one Ni atom filling a monovacancy 2.2 Å beneath the W(110) surface by r2SCAN+rVV10 on rescaled rev-vdW-DF2 geometries (remark: the same calculation in rev-vdW-DF2 missed its lab check on pure metals) => Ni-for-W replacement energy (reference states: ferromagnetic solid for Ni, elemental solid for W) 1.15 eV, segregation energy relative to the equivalent site 4.4 Å below the surface (negative if this site is favored) -0.13 eV
substitutional nitrogen impurity on a host site 2.3 Å below the stepped (10-15) face of ruthenium, N does not stay on-site when relaxed by r2SCAN+rVV10 on rescaled rev-vdW-DF2 geometries (remark: the same calculation in rev-vdW-DF2 missed its lab check on pure metals) => ΔE for host + NH3(g) → host with N in place of one Ru + 3/2 H2(g) + Ru(s) 2.12 eV, segregation energy relative to the equivalent site 3.9 Å below the surface (negative if this site is favored) -1.67 eV
one Mg atom filling a monovacancy 2.5 Å beneath the Cu(110) surface by rev-vdW-DF2 (remark: this method missed its lab check on pure metals) => reaction energy ΔE for host + Mg(s) → Mg-substituted host + Cu(s) -0.18 eV, segregation energy relative to the equivalent site 3.7 Å below the surface (negative if this site is favored) -0.09 eV
Cu in place of one Sc atom in the top plane of the Sc-terminated ScSi(010) surface, axes c < a < b by r2SCAN+rVV10 on rescaled rev-vdW-DF2 geometries (remark: the same calculation in rev-vdW-DF2 missed its lab check on pure metals) => reaction energy ΔE for host + Cu(s) → Cu-substituted host + Sc(s) 2.02 eV
Cu substituting for one Si atom in the outermost atomic layer of Si-terminated NiSi2(111) by RPBE on rescaled rev-vdW-DF2 geometries (remark: the same calculation in rev-vdW-DF2 missed its lab check on pure metals) => reaction energy ΔE for host + Cu(s) → Cu-substituted host + Si(s) 0.43 eV, segregation energy relative to the equivalent site 4.6 Å below the surface (negative if this site is favored) 0.63 eV
(100) face of iridium with one gallium atom incorporated substitutionally in its first atomic layer by rev-vdW-DF2 (remark: this method missed its lab check on pure metals; the real surface reconstructs, unlike this one) => ΔE for host + GaH3(g) → host with Ga in place of one Ir + 3/2 H2(g) + Ir(s) -2.90 eV, segregation energy relative to the equivalent site 3.8 Å below the surface (negative if this site is favored) -1.22 eV
Ni/Si-terminated NiSi(111) with one Ni atom 0.5 Å below the surface replaced by H, axes b < a < c, H sits at the side of the vacancy, whose formation is included by r2SCAN+rVV10 on rescaled rev-vdW-DF2 geometries (remark: the same calculation in rev-vdW-DF2 missed its lab check on pure metals; metastable, as the impurity lies lower away from the site) => substitution energy (H taken from gaseous ½ H2, Ni returned to ferromagnetic solid Ni) 1.39 eV, segregation energy relative to the equivalent site 4.0 Å below the surface (negative if this site is favored) -1.12 eV
amorphous Ta50C25N25 with one Ta atom replaced by Ti, unweighted average over sites by r2SCAN (remark: not checked against measurements; a learned potential made the glass) => site-substitution energy against elemental bulk Ti and Ta -0.85 eV
one Si atom filling a monovacancy 1.4 Å beneath the Mo(100) surface by r2SCAN+rVV10 on rescaled rev-vdW-DF2 geometries (remark: the same calculation in rev-vdW-DF2 missed its lab check on pure metals) => reaction energy ΔE for host + Si(s) → Si-substituted host + Mo(s) -0.23 eV, segregation energy relative to the equivalent site 4.6 Å below the surface (negative if this site is favored) -0.12 eV
substitutional C on one Si site 4.2 Å below the Si-terminated TaSi2(10-12) surface by r2SCAN+rVV10 on rescaled rev-vdW-DF2 geometries (remark: the same calculation in rev-vdW-DF2 missed its lab check on pure metals) => reaction energy for C substitution on the Si site, consuming CH4(g) and producing 2 H2(g) and Si(s) 4.51 eV
I in place of one Co atom 1.9 Å below the ferromagnetic Co(0001) surface by RPBE on rescaled rev-vdW-DF2 geometries (remark: the same calculation in rev-vdW-DF2 missed its lab check on pure metals) => substitution energy with I referenced to HI(g) − ½ H2(g) and Co to ferromagnetic bulk Co 3.67 eV, segregation energy relative to the equivalent site 4.0 Å below the surface (negative if this site is favored) 0.29 eV
substitutional In on one Al site 1.1 Å below the Al-terminated Al3Ti(110) surface by rev-vdW-DF2 (remark: this method missed its lab check on pure metals) => ΔE for host + InH3(g) → host with In in place of one Al + 3/2 H2(g) + Al(s) -1.63 eV